optB88-vdW predicts that L10 PtZn (at a pressure of 5 GPa) has a lowest optical phonon at the zone centre (negative if imaginary) of 157.9 cm⁻¹. DFT-PBEsol gives Ga2AlBN4 [P-42m] (+0.75% biaxial strain in the (001) plane) a transverse speed of sound in a polycrystal of 5.263 km/s and an elastic Debye temperature of 815.7 K.